{"compound": "zinc substituting for hafnium near the interface of amorphous HfO2 on amorphous In3GaZn2O8", "system": "0.1 Å into the amorphous In3GaZn2O8 from interface 1, at a site bonded to 6 O", "method": "HSE06 hybrid DFT", "remark": "one site in one model; the glass itself may hold the carrier; involves a charge at which the stack's own anions bond to each other; this method missed its lab check", "E(0/-2) − EV, with EV of amorphous In3GaZn2O8 [eV]": 1.44, "(0/-2) charge transition level below the CBM of amorphous In3GaZn2O8 [eV]": 0.82, "E(0/-2) − EV, with EV of amorphous HfO2 [eV]": 1.85, "(0/-2) charge transition level below the CBM of amorphous HfO2 [eV]": 3.70}
{"compound": "Zn on Al's site near the interface of amorphous Al2O3 on amorphous In3GaZn2O8", "system": "1.2 Å into the amorphous Al2O3 from interface 2, at a site bonded to 4 O", "method": "HISS", "remark": "one site in one model; involves a charge at which the stack's own anions bond to each other; the same calculation in HSE06 missed its lab check", "E(+1/-1) − EV, with EV of amorphous In3GaZn2O8 [eV]": 1.29}